Simulation summary

Crystal & Symmetry & Functional & Remark & Result \\
\hline
Cu2InAlSeS3 & P1 & HSE & - & calculated density 4.420 g/cm³; average nearest-neighbor distance ⟨dNN⟩ 2.327 angstrom; lattice parameter a 5.519 angstrom; cell length b 5.514 angstrom; cell length c 6.714 angstrom; average bond length from S to its 4 closest atoms 2.358 angstrom \\
Ti2MnRu & Fm-3m & r²SCAN & doubtful & calculated density 7.456 g/cm³; average nearest-neighbor distance ⟨dNN⟩ 2.631 angstrom; lattice parameter a 6.076 angstrom; mean distance between the titanium site and the 8 closest atoms 2.631 angstrom \\